Simulation summary

- RhPtNiAl3 (P4mm), neutral Al on the Pt site, 24 atoms per supercell: HSE06 density of states within about 0.4 eV of the Fermi level 0.249 states/eV per atom
- Sc4ZrAg3 (P4/mmm), neutral Zr vacancy, 32-atom cell: r²SCAN+SOC density of states within about 0.4 eV of the Fermi level 1.069 states/eV per atom
- HfNbMn2 (P4/mmm): PBEsol density of states within about 0.4 eV of the Fermi level 0.850 states/eV per atom, spin polarisation near the Fermi level -16.79 %, largest spin moment on one atom 0.291 μB
- CrFe2GaC (P4/mmm), neutral Cr vacancy, 30-atom cell: r²SCAN+rVV10 density of states within about 0.4 eV of the Fermi level 0.647 states/eV per atom, spin polarisation near the Fermi level -32.75 %, net spin moment of the cell 36.8 μB, largest spin moment on one atom 2.275 μB
- TaVMoC2 (R3m), neutral Mo monovacancy, 35 atoms per supercell: HSE06 density of states within about 0.4 eV of the Fermi level 0.399 states/eV per atom
- Ir2Al8Ge (C2/m), Sn-on-Al substitution (15-fold site), 6.25% Sn doping: PBEsol density of states within about 0.4 eV of the Fermi level 0.224 states/eV per atom
- CaCoS2 (Pmmn): GAM density of states within about 0.4 eV of the Fermi level 0.586 states/eV per atom
- W2Te5Se (P1): r²SCAN density of states within about 0.4 eV of the Fermi level 0.380 states/eV per atom
- Sr2PtNi3Sb4 (P-4m2): MVS density of states within about 0.4 eV of the Fermi level 0.545 states/eV per atom
- PdGeTe (P213), neutral Ge on the Pd site, 24 atoms per supercell: HSE06 density of states within about 0.4 eV of the Fermi level 0.274 states/eV per atom
- Y8SiBi3Te4 (R-3m), neutral Y on the Te site (site 1 of 2), 32 atoms per supercell: PBEsol density of states within about 0.4 eV of the Fermi level 0.465 states/eV per atom
- NbWCo6 (P-6m2), neutral C interstitial defect, 24 atoms per supercell: PBEsol density of states within about 0.4 eV of the Fermi level 0.793 states/eV per atom, spin polarisation near the Fermi level -7.06 %, net spin moment of the cell 3.827 μB, largest spin moment on one atom 0.303 μB
- Ti2Al5 (P-1), neutral Al-on-Ti antisite, 28-atom cell: r²SCAN density of states within about 0.4 eV of the Fermi level 0.532 states/eV per atom
- La2AuCu2 (P4/mbm): HSE06 density of states within about 0.4 eV of the Fermi level 0.614 states/eV per atom
- Zr2Ti2Fe2As3 (Amm2): r²SCAN density of states within about 0.4 eV of the Fermi level 0.833 states/eV per atom, shear modulus (Hill average) 76.21 GPa, Young's modulus (Hill average) 199.3 GPa, Poisson's ratio (Hill average) 0.308, longitudinal speed of sound in a polycrystal 6.091 km/s, transverse speed of sound in a polycrystal 3.209 km/s
- MgRh2NiN (P4/mmm), neutral Mg vacancy, 30-atom cell: PBEsol density of states within about 0.4 eV of the Fermi level 0.764 states/eV per atom
- Zr3Rh2AuAl3 (P-62m): rMS-RPBEl density of states within about 0.4 eV of the Fermi level 0.414 states/eV per atom
- Rh3GeBi2 (Cm): r²SCAN+SOC density of states within about 0.4 eV of the Fermi level 0.505 states/eV per atom
- Y2Co2Zn (P4/mbm): r²SCAN density of states within about 0.4 eV of the Fermi level 0.860 states/eV per atom
- Ca2ZnSn (P4/mmm), neutral Ca on the Sn site, 32 atoms per supercell: PBEsol density of states within about 0.4 eV of the Fermi level 0.466 states/eV per atom
- V3Pd4 (Cmmm), Ag substituting for Pd (15-fold site), 1 in 16: r²SCAN+SOC density of states within about 0.4 eV of the Fermi level 0.843 states/eV per atom
- AuGa2Se4 (P-42m), neutral Se vacancy, 28-atom cell: SG4 density of states within about 0.4 eV of the Fermi level 0.368 states/eV per atom
- Pt2CuAl (Pmmm), neutral Cu monovacancy, 32 atoms per supercell: r²SCAN+SOC density of states within about 0.4 eV of the Fermi level 0.272 states/eV per atom
- Ta15W (Pm-3m), Nb-on-Ta substitution (site 1 of 4), substitution level 1/30: HSEsol density of states within about 0.4 eV of the Fermi level 1.018 states/eV per atom
- Heusler Co2MnGa, Ir-on-Ga substitution, substitution level 1/8: r²SCAN+rVV10 density of states within about 0.4 eV of the Fermi level 0.728 states/eV per atom, spin polarisation near the Fermi level 4.83 %, net spin moment of the cell 40.79 μB, largest spin moment on one atom 3.117 μB
- La2Pd3Si3 (Pmmn): BEEF-vdW density of states within about 0.4 eV of the Fermi level 0.604 states/eV per atom
- Pt7In3 (P-1), Ni-on-Pt substitution (site 1 of 4), substitution level 1/21: PBEsol density of states within about 0.4 eV of the Fermi level 0.567 states/eV per atom
- MoAl4 (Cm), Cu-on-Mo substitution (10-fold site), substitution level 1/6: MS-B86bl density of states within about 0.4 eV of the Fermi level 0.319 states/eV per atom
- Nb2V3Rh (P63/mmc), Ta substituting for Nb, 1 in 12: r²SCAN density of states within about 0.4 eV of the Fermi level 0.981 states/eV per atom
- NiCu11Sn4 (Pmm2), neutral C interstitial defect, 32 atoms per supercell: HSE06 density of states within about 0.4 eV of the Fermi level 0.203 states/eV per atom
- AuAg2In (I4/mmm), neutral Ag monovacancy, 36 atoms per supercell: r²SCAN density of states within about 0.4 eV of the Fermi level 0.291 states/eV per atom
- Li2Ni13Au5 (I-4), distant dopant pair: HSE06 (remark: doubtful: the run may have ended in a false, metastable or unconverged electronic or spin state) density of states within about 0.4 eV of the Fermi level 0.274 states/eV per atom, spin polarisation near the Fermi level -24.63 %, net spin moment of the cell 11.2 μB, largest spin moment on one atom 0.967 μB